Calculated properties

[PBE+D3(BJ)] Re2S3Se in P3m1: density of states within about 0.2 eV of the Fermi level = 0.776 states/eV per atom
[PBEsol] CoNi3Al4 in No. 166, +3% (0001) biaxial strain: density of states within about 0.2 eV of the Fermi level = 0.524 states/eV per atom, energy relative to the unstrained cell = 23.89 meV/atom, mean in-plane stress, positive in tension = 10.56 GPa